{"formula": "Fe₂(SeO₄)₃", "sg": "#14", "case": "(010) surface, top layer O (out of Se₂O₃), then 2 O, O, a half layer of Se, O, Se₂O₂ (out of Se₂O₃), O, 2 O, 2 Fe, O, 2 O, O, 2 Fe, 2 O, O, Se₂O₃, O, 2 O, O and 2 Se", "xc": "r2SCAN+U", "shift of the outer O atoms toward the vacuum, relative to the slab midplane [Å]": 0.25}
{"formula": "Bi₁₀Se₃", "sg": "#166", "case": "(0001) surface, top layer Bi, then Bi, Bi, Bi and Se", "xc": "r2SCAN+rVV10", "shift of the outer Bi atoms toward the vacuum, relative to the slab midplane [Å]": 0.09}
{"formula": "BaPtP", "sg": "#198", "case": "(110) surface, top layer Ba, then BaPtP", "xc": "DFT (r2SCAN)", "shift of the outer Ba atoms toward the vacuum, relative to the slab midplane [Å]": -0.14}
{"formula": "K₆Na₃AlSb₄", "sg": "#194", "case": "(10-10) surface, top layer 2 Sb, then 2 K", "xc": "r2SCAN+rVV10", "shift of the outer Sb atoms toward the vacuum, relative to the slab midplane [Å]": -0.19}
{"formula": "Ba₂CaV₂O₈", "sg": "#166", "case": "(01-15) surface, top layer O, then 2 O, O and Ba₂CaV₂", "xc": "DFT (r2SCAN)", "shift of the outer O atoms toward the vacuum, relative to the slab midplane [Å]": 0.19}
{"formula": "AgCoTe4", "sg": "C2/m", "case": "(100) surface, ending in Te over Te and AgCo", "xc": "r2SCAN+rVV10", "shift of the outer Te atoms toward the vacuum, relative to the slab midplane [Å]": -0.02}
{"formula": "α-SrSiO₃", "case": "(10-1) surface, top layer O, then Sr", "xc": "DFT (r2SCAN)", "shift of the outer O atoms toward the vacuum, relative to the slab midplane [Å]": -0.11}
{"formula": "TaSe₃", "sg": "#11", "case": "(10-1) surface, top layer Se, then Se and Se", "xc": "r2SCAN+rVV10", "shift of the outer Se atoms toward the vacuum, relative to the slab midplane [Å]": 0.01}